First-principles data

When triclinic Ag3NbNiO5 (P-1) is calculated with r2SCAN+U (remark: the magnetic order is undecided), the largest atomic moment is 1.66 μB, the magnetisation is 0.17 T and the lead of parallel spins over the best other order is -1 meV per magnetic atom.
We ran DFT (r2SCAN) on orthorhombic Nb2O6Ru (P21212) and found that its magnetic moment is 0.00 μB/atom.
We ran r2SCAN+U on triclinic O4TcTi (P1) and found that its computed least direct gap is 1.33 eV.
We ran DFT (r2SCAN) on orthorhombic manganese tetraboride (Pnnm) and found that its density is 4.53 g/cm³, its energy above competing phases is -34 meV/atom, its cohesive energy is 5.83 eV/atom and its states at Fermi level is 0.05 per eV per atom. Experimentally, MnB4 (monoclinic) has a density of 4.45 g/cm³ (theoretical density).
We ran r2SCAN+U on AgFeSiO4 (I-4) and found that its computed band gap is 2.33 eV.
When monoclinic Bi3S5 (C2/m) is calculated with r2SCAN+rVV10, the volume is 25.8 Å³/atom.
We ran r2SCAN+rVV10 on rhombohedral CO6Si2 (R-3) and found that its computed band gap is 6.13 eV.
When tetragonal AsCu2S4Tl (1 0 0) (I-42m) is calculated with r2SCAN+rVV10 (remark: may be polar), the surface energy is 0.21 J/m2.
When trigonal CuF6ScSr (P321) is calculated with DFT (r2SCAN), the density is 4.05 g/cm³, the energy above competing phases is 134 meV/atom and the cohesive energy is 5.16 eV/atom.
When tetragonal In2Ni3Pb5 (I4/mmm) (no spin) is calculated with r2SCAN+rVV10, the density is 10.93 g/cm³, the cohesive energy is 3.46 eV/atom and the states at Fermi level is 0.623 per eV per atom.
We ran G₀W₀@r2SCAN on rhombohedral BF3H3N (R3m) and found that its computed least direct gap by G0W0 with spin-orbit coupling is 12.57 eV and its computed excess of the least direct gap over the band gap by G0W0 with spin-orbit coupling is 0.00 eV.
We ran r2SCAN+rVV10 on tetragonal BNiSb2 (P-4m2) and found that its formation energy is -0.07 eV/atom.